Computed values

- 2H-SnS2 (P-3m1, #164): r2SCAN with the gap of HSE06, with independent particles max. principal RI (λ = 1550 nm) 2.74
- KTaSb2O6 (Pmm2, #25), (120) surface plane: DFT (r2SCAN) surface energy 0.73 J/m2
- Al2V2S5 (R3m): r2SCAN+rVV10 highest magnetic moment on any atom 2.22 μB, saturation magnetization 0.00 T, lowest energy among non-FM spin configurations, referenced to FM -229 meV per magnetic atom
- cubic SnO2 (Pa-3, #205), temperature: 300: Boltzmann equation in the hybrid HSE06 HSE06 lattice thermal conductivity κ_lat at 300 K, averaged over x, y and z 20.8 W/mK, phonon thermal conductivity κ_ph in the direction where it is lowest, from the Boltzmann equation with HSE06 at 300 K 20.83 W/mK, ratio of maximum to minimum directional lattice thermal conductivity at 300 K from the Boltzmann transport equation with HSE06 1.00, mean relative phonon linewidth at 300 K (BTE, HSE06) 1.02 %, proportion of lattice thermal conductivity due to interband phonon tunnelling at 300 K (Boltzmann transport, HSE06) 1.75 % [observed: SnO2 (P42/mnm): thermal conductivity = 0.295 W/(cm K), or 29.5 W/(m K) (ceramic, 338.2 K, 98 wt% SnO2, bulk density 6.5 g/cm3)]
- SrBrF3 (P-6m2, #187): PBE0, of the electrons alone, at long wavelengths double refraction 0.184, optical refractive index 1.516
- MgAs2 (I4_122, #98): hybrid DFT (HSE06) computed minimum direct band gap 1.49 eV
- Ge4SiO4TeSe5 (C2): DFT (r2SCAN) bulk modulus 13 GPa
- MgCo2O4 (P4122), (001) surface: DFT (r2SCAN) surface energy 1.49 J/m2
- Hf9Ti2Sn5O32 (P2, #3): DFT (r2SCAN) (remark: without LO-TO splitting) highest phonon wavenumber at q = 0 (without LO–TO splitting) 779 cm^-1
- Ta2C (R-3m, #166): r2SCAN+D4 crystallographic density D_x 14.93 g/cm3, signed distance to the hull of all other phases (positive above) 171 meV per atom, N(E_F) 0.60 per eV per atom [observed: Ta2C (P-3m1): density = 15.1 g/cm³ (298 K)]
- Co3NiB4 (Pm, #6): DFT (r2SCAN) modulus of rigidity (G) 151 GPa, E-modulus 390 GPa
- La4Al3 (I4/mmm): DFT (r2SCAN) second-largest principal plasma energy ħω_p as a fraction of the largest 0.99, α_sol (flat surface) 37 %, visible light transmission (VLT) at 10 nm film thickness 18 %, LSPR quality factor −ε′/ε″ (λ = 350 nm) 0.68, spectral reflectance at 350 nm 58 %, difference in reflectivity between polarization directions at a wavelength of 350 nm 3 points
- PaRhSn (F-43m): DFT (r2SCAN) formation energy -0.73 eV atom⁻¹
- TiPt6Sn (P4/mmm, #123): DFT-PBEsol computed E_g 0.00 eV
- Nb4CoGe (P4/mcc, #124): DFT (r2SCAN) net spin moment 0.00 μB/atom
- BaC6 (P6_3/mmc, #194): DFT (r2SCAN) phonon-limited resistivity along the most conductive direction at 300 K 6.40 micro-ohm cm, ρ_max/ρ_min over crystal directions 4.16, Ziman resistivity ρ_e-ph at T = 77 K (r²SCAN) 1.40 micro-ohm cm, phonon-limited temperature coefficient of resistivity α (r2SCAN, 300 K) 0.439 % per K, r2SCAN Drude scattering time τ at 300 K 16.8 fs, Drude plasma frequency calculated with r2SCAN 5.83 eV
- Cu3Zn (Pm-3m): r2SCAN, quasi-harmonic to first order average linear CTE at 300 K (r2SCAN) 16.1 10⁻⁶/K, r2SCAN average linear TEC in the range 300–1000 K 16.8 10⁻⁶/K, r2SCAN Grüneisen parameter γ at 300 K 2.11, isochoric temperature derivative of pressure at 300 K from r2SCAN 7.00 MPa/K
- AgCu3O2 (Ibam, #72), temperature: 900, bands: hse06, carriers: electrons, doping: 19: AMSET without the carriers' screening of phonons (r2SCAN's bands fitted to HSE06's, with spin-orbit coupling) μ_n at 900 K from AMSET 11 cm²/Vs, AMSET-calculated n-type mobility at 900 K along the axis with the second-highest mobility 11 cm²/Vs, POP share of the total electron scattering rate at 900 K (pure crystal) 80 %, polar optical phonon scattering rate of electrons in the pure crystal at 900 K 146.1 per ps, AMSET-calculated mobility at 900 K for an electron concentration of 10¹⁹ cm⁻³ 10 cm²/Vs, electrical conductivity σ calculated with AMSET for 10¹⁹ cm⁻³ electron doping at 900 K 15 S/cm
- LiIn2GaF6 (Fm-3m): hybrid DFT (HSE06) computed minimum direct band gap 3.80 eV
- ScBO3 (Cmcm, #63): DD-RSH-CAM computed E_g 7.79 eV
- In11S16 (R-3m, #166): DFT (r2SCAN) atomic volume 23.9 Å³ per atom
- PbSnSe2 (P21/c), temperature: 300: Boltzmann equation in r2SCAN+rVV10 r2SCAN BTE lattice thermal conductivity at 300 K, averaged over x, y and z 1.02 W/mK, lattice contribution to the thermal conductivity along the least conducting axis at 300 K, calculated by solving the BTE with the r²SCAN functional 0.59 W/mK, max/min LTC anisotropy at 300 K (DFT-r2SCAN + BTE) 2.37, mean ratio of phonon line width to phonon frequency at 300 K (DFT-BTE, r2SCAN) 2.90 %, relative coherence contribution to the lattice thermal conductivity at 300 K (BTE, r2SCAN) 10.45 %
- Cs6AuCd (Amm2, #38), (122) surface plane: r2SCAN+rVV10 surface energy 0.13 J/m2
- alpha-B2O3: DFT (r2SCAN) computed E_g 7.35 eV [observed: band gap = 9.0 eV (α, hexagonal)]
- CuPt-ordered In2AsP, temperature: 300: DFT (r2SCAN) largest principal value of the r2SCAN BTE lattice thermal conductivity tensor at 300 K 35.37 W/mK, mean κ_lat at 300 K with no phonon–isotope scattering (r2SCAN phonon BTE) 35.38 W/mK, Γ_4ph/Γ_total of heat-carrying phonons (r2SCAN, 300 K) 27 %, phonon mean free path at 50% cumulative lattice thermal conductivity at 300 K (BTE, r2SCAN) 885.8 nm, BTE-calculated LTC along the a axis at 300 K using r2SCAN 35.37 W/mK, lattice thermal conductivity along the b axis at 300 K (BTE, r2SCAN) 35.37 W/mK
- Ag3In4AsS6 (R3, #146): DFT (r2SCAN) formation energy -0.55 eV atom⁻¹
- HfTaSi (Ima2, #46): DFT (r2SCAN) crystallographic density D_x 12.53 g/cm3, signed distance to the hull of all other phases (positive above) 59 meV per atom, cohesive energy 7.01 eV atom⁻¹, N(E_F) 0.52 per eV per atom
- In4Ge4O13F (F-43m, #216): r2SCAN+rVV10 difference in reflectivity between polarization directions at a wavelength of 633 nm 0 points, avg. imaginary dielectric constant from band-to-band transitions (800–2500 nm) 0.7, volume-normalized absorption cross-section of a small spherical particle in water, averaged over λ = 700–1350 nm 11.9 μm² per μm³, volume-normalized absorption cross-section of a small spherical particle in water, averaged over λ = 400–700 nm 1.9 μm² per μm³
- WMoSe4 (P-6m2, #187), carriers: holes: PBEsol, with HSE06's band energies hole mobility μ_h along the most favorable axis, calculated with full matrix elements 1500 cm²/Vs, mobility of holes parallel to the basal plane 1500 cm²/Vs, μ_h along c (tetragonal, trigonal or hexagonal) 54 cm²/Vs, hole weighted mobility μ_w (mobility × DOS mass^(3/2)) 760 cm²/Vs, τ_m (holes) 300 fs, absolute value of the Seebeck coefficient S at p = 10¹⁸ cm⁻³ (p-type, same model) 410 uV/K
- Cu3Ta7O19 (C2), temperature: 300: hybrid DFT (HSE06) phonon thermal conductivity in the direction of highest conductivity at 300 K from HSE06 Boltzmann transport calculations 3.26 W/mK, orientation-averaged phonon thermal conductivity at 300 K excluding phonon-isotope scattering (BTE with the HSE06 hybrid functional) 2.85 W/mK, four-phonon scattering fraction for heat-carrying phonons at 300 K (BTE, HSE06) 14.1 %, phonon MFP at 50% of cumulative κ_L at 300 K from the HSE06 Boltzmann transport equation 5.9 nm, a-axis lattice thermal conductivity at 300 K (BTE, HSE06) 2.86 W/mK, bb component of the lattice thermal conductivity tensor at 300 K (BTE with HSE06 force constants) 2.66 W/mK
- Cu12Be3Si4 (I-43d, #220), wavelength: 633, thickness: 10: DFT (r2SCAN) b* 2, C* (CIE L*C*h) 2, α_sol (flat surface) 37 %, visible light transmission (VLT) at 10 nm film thickness 19 %, width of the photon-energy range with indefinite permittivity 0.00 eV, difference in reflectivity between polarization directions at a wavelength of 633 nm 0 points
- YbW4C4 (I4/m), (121) surface: DFT (r2SCAN) work function 4.61 eV